Calculated properties

With DFT (PBEsol), we obtain for gallium tantalate (GaTaO4) [I41md] a θ_D from elastic constants of 531.8 K.
Calculations on AlPtRuTi [P4mm] with DFT (r2SCAN) yield a θ_D from elastic constants of 400.4 K.
Calculations on CuRh [P4/nmm] with DFT (PBEsol) yield a θ_D from elastic constants of 416.7 K.
With hybrid DFT (HSE06), we obtain for TaW5 [Cmmm] a θ_D from elastic constants of 366.1 K.
Calculations on BrCl3PdRb2 [Amm2] with PET-MAD-S 1.6+D3(BJ) (machine-learned potential) yield a θ_D from elastic constants of 171.3 K.
Calculations on AsBaK [P63/mmc] with DFT (PBEsol) yield a θ_D from elastic constants of 206.0 K.
Calculations on CsMg4PAs2 [P4/mmm] with hybrid DFT (HSE06) yield a θ_D from elastic constants of 273.7 K.
Calculations on Sr4P2BrI [R-3m] with DFT (PBEsol) yield a θ_D from elastic constants of 231.8 K.
With DFT (LDA), we obtain for RbAgTe [P-6m2] a θ_D from elastic constants of 184.5 K.
Calculations on AgAl3P2Te2 [P-4m2] with DFT (PBEsol) yield a θ_D from elastic constants of 279.9 K.
With DFT (PBEsol), we obtain for Ba4Cl5P [Immm] a θ_D from elastic constants of 192.6 K.
Calculations on BaPdInSn [R3m] with DFT (PBEsol) yield a θ_D from elastic constants of 192.1 K.
With DFT (PBEsol), we obtain for SSeSi2Zr2 [P4mm] a θ_D from elastic constants of 473.8 K.
Calculations on Al3Nb5 [Cmmm] with DFT (PBEsol) yield a θ_D from elastic constants of 405.8 K.
Calculations on Ga3In2Sb5 [Imm2] with DFT (PBEsol) yield a θ_D from elastic constants of 226.0 K.
With DFT (PBEsol), we obtain for Ag2MgS4Sn [P-42m] a θ_D from elastic constants of 221.8 K.
With DFT (PBEsol), we obtain for AgNaTe [P4/nmm] a θ_D from elastic constants of 171.3 K.
Calculations on AlPd2Pt [P4/mmm] with DFT (r2SCAN) yield a θ_D from elastic constants of 310.4 K.
Calculations on MgBeZn2O4 [I-42m] with DFT (PBEsol) yield a θ_D from elastic constants of 543.2 K.
Calculations on Nb6W [C2/m] with DFT (PBEsol) yield a θ_D from elastic constants of 248.1 K.
Calculations on Al4BGaP6 [Cm] with GFN1-xTB (tight binding) yield a θ_D from elastic constants of 479.9 K.
Calculations on Al2CuTa [P4/mmm] with DFT (PBEsol) yield a θ_D from elastic constants of 448.9 K.
Calculations on BeHgS4Zn2 [R3m] with DFT (PBEsol) yield a θ_D from elastic constants of 303.2 K.
With DFT (PBEsol), we obtain for Ag2LaZn [R-3m] a θ_D from elastic constants of 213.2 K.
Calculations on NbW2B6 [R-3m] with PET-MAD-S 1.6 (machine-learned potential) yield a θ_D from elastic constants of 565.2 K.
Calculations on Cd2Zn3SSe4 [R3m] with HISS yield a θ_D from elastic constants of 252.3 K.
With DFT (PBEsol), we obtain for PtTa [Amm2] a θ_D from elastic constants of 276.7 K.
Calculations on Al2AuTi [P4/mmm] with hybrid DFT (HSE06) yield a θ_D from elastic constants of 402.5 K.
With DFT (PBEsol), we obtain for Hf2MoRu [P4/mmm] a θ_D from elastic constants of 299.9 K.
With PET-OMAD-S (machine-learned potential), we obtain for Al2IrPt [Cmme] a θ_D from elastic constants of 350.6 K.
With DFT (PBEsol), we obtain for HgMgP4Si2 [I-4] a θ_D from elastic constants of 366.6 K.
With BEEF-vdW, we obtain for LuSe4Ta [P2/c] a θ_D from elastic constants of 176.9 K.